{"compound": "YUSe4", "space_group": "#12", "method": "r2SCAN+rVV10", "net magnetic moment μ [μB per atom]": 0.0}
{"compound": "Mn2SnS4", "space_group": "#65", "method": "DFT (r2SCAN)", "net magnetic moment μ [μB per atom]": 0.0}